First-principles data

r2SCAN on HSE06 geometries gives a vacant silicon site in 4H-silicon carbide in P6_3mc, #186 (4H polytype, charge -3, spin 1/2, on the quasi-cubic site of Si, about Cs symmetry, nucleus: C with 3 Si at 1.78 to 1.79 Å, 3.39 Å from the atom with the most spin) (remark: rough, as it's sensitive to the k-mesh; in a test radical the isotropic part was over 25% off the all-electron value) a ¹³C isotropic hyperfine parameter a_iso of 3.31 MHz and a b(¹³C) (where A∥ = a + 2b) of 1.70 MHz.
r2SCAN on HSE06 geometries gives interstitial C next to interstitial C in C in Fd-3m (charge -1, spin 1/2, about C1 symmetry, nucleus: C with 3 C at 1.49 to 1.54 Å, with the most spin) (remark: in a test radical the isotropic part was over 25% off the all-electron value) a ¹³C isotropic hyperfine parameter a_iso of 246 MHz and a b(¹³C) (where A∥ = a + 2b) of 36.3 MHz.
r2SCAN on HSE06 geometries predicts that the carbon–hydrogen complex (C_N–H_i) in AlN (aluminum nitride) (charge +1, spin 1/2, about Cs symmetry, nucleus: C with 1 H at 1.10 Å and 4 Al at 2.00 to 2.22 Å, part of the defect and with the most spin) (remark: in a test radical the isotropic part was over 25% off the all-electron value) has a ¹³C isotropic hyperfine parameter a_iso of 81.1 MHz and a b(¹³C) (where A∥ = a + 2b) of 54.1 MHz.